DFT results

Calculations on Re2PCl13 (P21/m) with r²SCAN+rVV10 shifted to the HSE06 gap yield a refractive index for 589 nm light polarised at an angle of 38° to the a-axis of 2.02, a n_b(589 nm) of 2.03 and a refractive index at 589 nm at 29° to the c axis of 2.28.
With r²SCAN+U, we obtain for LaCrIrO6 (P-31c) an energy offset ΔE to the next same-spin valence band of 0.15 eV.
Calculations on Rb3YNp2Se6 (C2/m) with HSE06 hybrid DFT yield a computed smallest valence-to-conduction band separation at the same k-point of 1.91 eV.
Calculations on VNi2Pd (I4/mmm) with r2SCAN meta-GGA yield a plasma frequency ω_p of 3.86 eV, a square root of the mean-square Fermi velocity of 3.22 ×10⁵ m/s, a ρλ of 11.5 ×10⁻¹⁶ Ω m², a smallest principal plasma frequency of 3.32 eV, a maximum plasma frequency of 4.10 eV and a product of resistivity and electron mean free path along the most favourable axis of 10.1 ×10⁻¹⁶ Ω m².
With r2SCAN meta-GGA, we obtain for Ca3Au8Sb3 (C2/m) a calcium 3d density of states at the Fermi energy per eV per calcium atom of 0.24, a gold 5d density of states at the Fermi energy per eV per gold atom of 0.083, an antimony 5s density of states at the Fermi energy per eV per antimony atom of 0.023 and an antimony 5p density of states at the Fermi energy per eV per antimony atom of 0.48.
Calculations on Gd5In3O (I4/mcm) with r2SCAN meta-GGA yield a Gd 5d orbital occupancy per atom of 1.9, a mean energy of the filled gadolinium 5d states measured from the Fermi level of -1.80 eV, a Gd 4f orbital occupancy per atom of 7.0, a mean energy of the filled gadolinium 4f states measured from the Fermi level of -5.56 eV, an In 5s orbital occupancy per atom of 1.2 and a mean energy of the filled indium 5s states measured from the Fermi level of -5.34 eV.
With r²SCAN+rVV10, we obtain for CsNaMgTe2 (C2/m) an average Cs Bader charge of 0.78 e, an average Na Bader charge of 0.81 e, an average Mg Bader charge of 1.60 e and an average Te Bader charge of -1.59 e.
With r²SCAN+rVV10, we obtain for C16H24CoN2O14S2 (P-1) a magnetic moment of 0.1 μ_B/atom.
With r²SCAN+U shifted to the HSE06 gap, we obtain for Rb3Sr2UO6 (C2/m) a refractive index n for 589 nm light polarised normal to (001) of 1.82, a real part of the refractive index for E ∥ a at 589 nm of 1.86 and a n_b(589 nm) of 1.86.
Calculations on Rb2NaCrOF5 (Fmm2) with HSE06 hybrid DFT yield a computed smallest valence-to-conduction band separation at the same k-point of 2.65 eV.
With r2SCAN meta-GGA, we obtain for AgTiTeO6 (C2/c) a cell volume per atom of 12 Å^3/atom.
With r2SCAN meta-GGA, we obtain for CaIrZn (Imma) a shear modulus G of 44.6 GPa, a Young's modulus of 118 GPa, a negative ratio of transverse to axial strain of 0.32, a density ρ of 9.24 g/cc, a bulk modulus B of 111 GPa and an A_U of 0.52.